First-principles data

1. InGaP2 (space group P-4m2, tetragonal), tin substitutional on gallium (site 3 of 3), site fraction 1/8: MACE-MPA-0 (machine-learned potential) substitution energy 1.0 eV
2. CePd2Al7In (space group Cm, monoclinic): hybrid DFT (HSE06) density of states within about 0.4 eV of the Fermi level 0.175 states/eV per atom, spin polarisation near the Fermi level -0.12 %, largest spin moment on one atom 0.989 μB
3. cubic Ca2Sn (space group Fm-3m, cubic): DFT (r2SCAN) volume 36 Å³/atom
4. beta-Ge3N4 (space group P63/m, hexagonal), beryllium substitutional on germanium, site fraction 1/18: DFT-PBEsol (remark: doubtful: the moment doesn't fit the electron count, so bands are partly filled on this k-mesh) net spin moment of the cell 1.889 μB, largest spin moment on one atom 0.392 μB
5. Ti2TaNb8 (space group C2/m), (100) surface, 11.6 Å film: hybrid DFT (HSE06) work function 3.5 eV
6. BiAs3Se6 (space group P21/m, monoclinic), phosphorus substitutional on selenium (site 2 of 6), site fraction 1/24: DFT-PBEsol substitution energy 1.2 eV
7. Sc6IrAs2 (space group P-62m, hexagonal), (10-10) slab, 6.3 Å thin film: hybrid DFT (HSE06) work function 3.1 eV
8. LaMoO4 (space group C2/c, monoclinic): hybrid DFT (HSE06) net magnetic moment 0.2 μB/atom
9. La5Ga2 (space group C2/c, monoclinic): hybrid DFT (HSE06) (remark: doubtful: it includes the strain energy of another functional's geometry) formation energy -0.4 eV/atom
10. NbRh2Al (space group P4/mmm), (110) surface, 6.1 Å film: DFT-PBEsol density of states within about 0.2 eV of the Fermi level 0.664 states/eV per atom
11. IrAl6Si2 (space group P-62m, hexagonal), (10-10) slab, 5.8 Å thin film: DFT (r2SCAN) mean distance to the nearest neighbour 2.503 Å, distance between the film's outermost nuclei 4.121 Å, shortest distance between two atoms 2.459 Å
12. Cs3GaF6 (space group R-3, rhombohedral): optPBE-vdW (remark: doubtful: it includes the strain energy of another functional's geometry) formation energy -3.0 eV/atom
13. Ta2WC3 (space group I4/mmm, tetragonal), (001) slab, 19.8 Å thin film: TM work function 3.9 eV
14. Sc2HfPt9 (space group P4/mmm), neutral Pt vacancy (site 4 of 4), 24-atom cell, from the pure elements: DFT-PBEsol formation energy 2.2 eV
15. Sc7Ge2Te2 (space group Imm2), neutral Te-on-Ge antisite, 33-atom cell: DFT (r2SCAN) mean outward shift of the defect site's first shell of neighbours 0.086 Å, largest shift of a host atom 0.144 Å
16. SrSn2Se3 (space group P-3m1), (10-10) surface, 3.7 Å film: WC (remark: doubtful: it includes the strain energy of another functional's geometry) surface energy 0.5 J/m2